crystal  symmetry  case  functional  remark  result
Mg4Ag3 intermetallic  R-3  -  LDA  doubtful  near-Fermi-level density of states (DOS, window half-width ≈ 0.4 eV) 0.325 states/eV per atom
YB2C2  I4/mcm  -  BEEF-vdW  -  near-Fermi-level density of states (DOS, window half-width ≈ 0.4 eV) 0.179 states/eV per atom
Sn3Si5Ge8  R3m  -  r2SCAN+SOC  -  near-Fermi-level density of states (DOS, window half-width ≈ 0.4 eV) 0.052 states/eV per atom
TiTaC  P3m1  neutral Ti-on-Ta antisite, 27-atom cell  r2SCAN  -  near-Fermi-level density of states (DOS, window half-width ≈ 0.4 eV) 0.710 states/eV per atom
Cr12Fe2Ru intermetallic  I4/m  -  r2SCAN  -  near-Fermi-level density of states (DOS, window half-width ≈ 0.4 eV) 0.870 states/eV per atom; spin polarization around the Fermi energy 12.03 %; largest local spin magnetic moment μ_spin 2.533 Bohr magnetons; Cr4Ru–Cr4Fe mixing energy (I4/m endmembers as reference) -4.557 meV per atom
RuIn2 intermetallic  P4/mmm  silver at the indium position, 1 of 16 replaced  PBEsol  -  near-Fermi-level density of states (DOS, window half-width ≈ 0.4 eV) 0.487 states/eV per atom
Hf5Ru6Sn intermetallic  Immm  neutral hafnium vacancy (site 3 of 3), 24-atom supercell  BEEF-vdW  -  near-Fermi-level density of states (DOS, window half-width ≈ 0.4 eV) 0.525 states/eV per atom
TiNb2Ru4Al  R-3m  Hg substituting for Al, 1 in 4  rVV10  -  near-Fermi-level density of states (DOS, window half-width ≈ 0.4 eV) 0.585 states/eV per atom
Mg2Y2Pd8Sn3Pb  Cm  -  PBEsol  -  near-Fermi-level density of states (DOS, window half-width ≈ 0.4 eV) 0.420 states/eV per atom; MgYPd4Sn2–MgYPd4Pb2 mixing energy (R-3m endmembers as reference) -2.716 meV per atom
SrCuGa6 intermetallic  P4/mmm  -  vdW-DF2  -  near-Fermi-level density of states (DOS, window half-width ≈ 0.4 eV) 0.267 states/eV per atom
Mg4YPt5 intermetallic  P4/mmm  -  PBEsol  -  near-Fermi-level density of states (DOS, window half-width ≈ 0.4 eV) 0.308 states/eV per atom
cubic perovskite BaNbO3  -  sodium at the niobium position, 1 of 8 replaced  WC  doubtful  near-Fermi-level density of states (DOS, window half-width ≈ 0.4 eV) 0.209 states/eV per atom